Compound, Symmetry, System, Functional, Remark, Density of states within about 0.4 eV of the Fermi energy [states/eV per atom]
Mo1 Si6 Ta1 W1, Fmm2, "neutral vacant Si site (next to 3 Mo, 5 Si, 1 Ta and 1 W), supercell size: 27 atoms", DFT-PBEsol, "doubtful: the average over energy may be far from the value at the Fermi level itself, and can even change the other way", 0.354
ordered W0.5Mo0.5Te2, P2_1/m, "Sb atom occupying a Te lattice site (site 1 of 4), doped with 6.25% antimony", PBE+rVV10L, -, 0.326
Be12 Ti1, C2/m, -, DFT-PBE, -, 0.213
ordered Zr0.4Ti0.6N, C2/m, "Sn atom occupying a Ti lattice site (site 1 of 2), 1 of 9 replaced", DFT-PBE, -, 0.407
Al1 Ni1 Y1, P31m, "Cu atom occupying a Ni lattice site (9-fold site), 1 of 9 replaced", DFT (r2SCAN), -, 0.677
ordered Sn0.5Ge0.25Si0.25, P3m1, "Bi atom occupying a Sn lattice site (next to 4 Sn), doped with 25% bismuth", DFT-PBE, -, 0.363
ordered Hf0.5Ti0.5Si2, F222, "Nb atom occupying a Ti lattice site, 1 of 6 replaced", DFT-PBE, -, 0.326
C1 Ge1 Si1 Sn1, R3m, "ε_biaxial = -2%, strain plane (0001) in the ordered-cell basis", optB88-vdW, -, 0.050
C4 Nb1 Ta2 V1, Pmm2, "neutral Nb-on-C antisite (site 4 of 4), supercell size: 32 atoms", rev-vdW-DF2, -, 0.396
Cu1 O4 Sn3, Pmm2, "neutral vacant Sn site (site 2 of 2), supercell size: 32 atoms", DFT (r2SCAN), -, 0.206
Ni1 Pt1 Si2, Pmn2_1, -, DFT (r2SCAN), -, 0.251
Cr3 N4 Ta3 W2, P4mm, -, DFT-PBE, -, 0.383